Computed values

ordered MoSe₀.₅Te₁.₅ in P2/m, P at the Se position (PSe), 1 in 4 | rVV10 (remark: doubtful) | total spin moment per cell: 0.294 μ_B | largest atomic spin magnetic moment: 0.042 μ_B
orthorhombic Ba2SiO4 in Pnma, V substituting for Si, 1 in 4 | r2SCAN | total spin moment per cell: 1 μ_B | largest atomic spin magnetic moment: 0.720 μ_B
NaIn2GaI4 in P2/m, neutral I-on-Na antisite, 32-atom cell | mBEEF (remark: doubtful: the moment doesn't fit the electron count, so bands are partly filled on this k-mesh) | total spin moment per cell: 0.666 μ_B | largest atomic spin magnetic moment: 0.138 μ_B
SrCuSF in P4/nmm, Se at the F position (SeF), 1 in 8 | r2SCAN (remark: doubtful: the moment doesn't fit the electron count, so bands are partly filled on this k-mesh) | total spin moment per cell: 0.897 μ_B | largest atomic spin magnetic moment: 0.108 μ_B
Rb₂Mn₃Se₄ in Ibam, neutral Mn vacancy defect (VMn) (site 1 of 2), 36-atom cell | r2SCAN (remark: not the ground state) | total spin moment per cell: 53 μ_B | largest atomic spin magnetic moment: 4.462 μ_B
CrPd₄Au₄ in I4/mmm, neutral interstitial B (Bᵢ), 27-atom cell | r2SCAN-L (remark: not the ground state; doubtful) | total spin moment per cell: 11.68 μ_B
CsCrSe2 in R-3m, P substituting for Se, 1 in 14 | r2SCAN | total spin moment per cell: 20 μ_B | largest atomic spin magnetic moment: 3.157 μ_B
CrAl in Fd3̄m, neutral Cr vacancy defect (VCr), 32-atom cell | PBEsol (remark: doubtful: the moment doesn't fit the electron count, so bands are partly filled on this k-mesh) | total spin moment per cell: 4.222 μ_B | largest atomic spin magnetic moment: 1.709 μ_B
FeCoAl in P3m1, neutral Fe vacancy defect (VFe) (8-fold site), 36-atom cell | r2SCAN+rVV10 (remark: doubtful) | total spin moment per cell: 40.1 μ_B
ferroelectric LiNbO₃, Si at the Li position (SiLi), 12.5% Si | MS-B86bl | total spin moment per cell: 3 μ_B | largest atomic spin magnetic moment: 0.402 μ_B
SrGa₂B₂O₇ in Cmcm, N at the O position (NO) (site 4 of 4), 7.14% N | PBEsol | total spin moment per cell: 1 μ_B | largest atomic spin magnetic moment: 0.442 μ_B
BaS₃ in P2₁2₁2, La at the Ba position (LaBa) (10-fold site), 1 in 8 | LDA (remark: doubtful) | total spin moment per cell: 0.002 μ_B | largest atomic spin magnetic moment: 0.000 μ_B
In₅AlP₂As₄ in P3m1, Ti at the In position (TiIn) (site 2 of 5), 20% Ti | r2SCAN+SOC | total spin moment per cell: 0.992 μ_B | largest atomic spin magnetic moment: 0.872 μ_B | maximum absolute local orbital moment: 0.019 μ_B
MgV₂O₆ in C2/m, neutral native Mg interstitial (Mgᵢ), 27-atom cell | optPBE-vdW | total spin moment per cell: 1.998 μ_B | largest atomic spin magnetic moment: 0.799 μ_B
MgZn₃SeTe₃ in R3m, neutral antisite Zn on the Te sublattice (ZnTe) (site 3 of 3), 32-atom cell | AM05 | total spin moment per cell: 0.000 μ_B | largest atomic spin magnetic moment: 0.000 μ_B
double perovskite Ca₂FeOsO₆ in P2₁/c, neutral antisite Os on the Fe sublattice (OsFe), 40-atom cell | r2SCAN+rVV10 (remark: doubtful) | total spin moment per cell: 24 μ_B | largest atomic spin magnetic moment: 3.973 μ_B
HfSn4S3Se7 in P3m1, Fe substituting for Sn (site 3 of 4), 1 in 12 | r2SCAN+rVV10 | total spin moment per cell: 1.956 μ_B | largest atomic spin magnetic moment: 2.273 μ_B
GaNbO₄ in I4̄, Mg at the Ga position (MgGa), 1 in 4 | r2SCAN | total spin moment per cell: 1.001 μ_B | largest atomic spin magnetic moment: 0.121 μ_B
NaC4N3 in P-1, B substituting for C (site 2 of 4), 12.5% B | r2SCAN+D4 (remark: doubtful: the run may have ended in a false, metastable or unconverged electronic or spin state) | total spin moment per cell: 0.000 μ_B | largest atomic spin magnetic moment: 0.056 μ_B
ZnAs₂ in P2₁/c, Ni at the Zn position (NiZn) (site 1 of 2), 1 in 8 | r2SCAN (remark: doubtful: the moment doesn't fit the electron count, so bands are partly filled on this k-mesh) | total spin moment per cell: 0.988 μ_B | largest atomic spin magnetic moment: 0.596 μ_B
KTlCl2 in R3m, Ba substituting for K, 1 in 7 | PBEsol | total spin moment per cell: 1 μ_B | largest atomic spin magnetic moment: 0.120 μ_B
C40 CrSi₂ in P6₂22, Cd at the Si position (CdSi), 1 in 18 | AM05 | total spin moment per cell: 0.001 μ_B | largest atomic spin magnetic moment: 0.000 μ_B
Cd8S3Se5 in P3m1, neutral Cd vacancy (site 5 of 8), 48-atom cell | r2SCAN+D3(BJ)-ATM (remark: doubtful: the moment doesn't fit the electron count, so bands are partly filled on this k-mesh) | total spin moment per cell: 1.554 μ_B | largest atomic spin magnetic moment: 0.258 μ_B
BaP₃ in C2/m, Sn at the P position (SnP) (3-fold site), 1 in 24 | AM05 (remark: doubtful) | total spin moment per cell: 0.302 μ_B | largest atomic spin magnetic moment: 0.044 μ_B